We ran HSE06 on the point defect Sn_Ga (site 4 of 7) in ordered Ga0.875Al0.125P0.25Sb0.75 (Cm, no. 8) (1 of 21 replaced) and found that its calculated gap between the highest occupied and lowest unoccupied levels is 0.000 eV.
We ran r2SCAN+D4 on the point defect S_Cl in Cs2AgAuCl2Br4 (I4/mmm, no. 139) (1 of 8 replaced) and found that its substitution energy is 2.73 eV.
When a (110)-oriented Mg2AuAg surface (Fm-3m, no. 225) (13.9 Å thick film) is calculated with PBEsol, the N(E) within ~0.2 eV of E_F is 0.325 states/eV per atom.
We ran HISS on a (010)-oriented YScInN3 surface (Pmmn, no. 59) (9.4 Å thick film) and found that its calculated E_g is 2.85 eV.
When the (10-11) surface of La4Ga2Al (R-3m) (13.3 Å film) is calculated with r2SCAN+D3(BJ), the N(E) within ~0.2 eV of E_F is 0.751 states/eV per atom.
We ran MACE-MPA-0+D3(BJ) (machine-learned potential) on ordered Cs0.5Rb1.5CaH4 (Amm2, no. 38) and found that its volume per atom is 20.9 A^3/atom.
We ran PET-OMat-S (machine-learned potential) on the point defect Cd_V in NiV2S4 (P-1, no. 2) (1 of 10 replaced) and found that its substitution energy is 3.12 eV.
When ordered Cd0.4Zn0.6Se0.3S0.1Te0.6 (Cm, no. 8) is calculated with PET-MAD-S 1.6+D3(BJ) (machine-learned potential), the bulk elastic modulus is 49 GPa.